First-principles data

We ran r2SCAN+rVV10 on MoCl5 adsorbed on a full inhibitor layer of aniline (bound by aniline → C6H6N* + ½ H2; 2.0 per nm²) on clean Co(0001) (in-plane cell area 1.47 nm²) (remark: the inhibitors move aside, over an unknown barrier) and found that its minimum Cl(molecule)–Co(surface) distance is 2.38 Å, its d(Mo_mol···N_inh), shortest is 2.22 Å, its height of the precursor Mo atom above the topmost heavy atom of the undisturbed layer is 1.3 Å and its net QTAIM (Bader) charge of the adsorbed species is -1.28 e.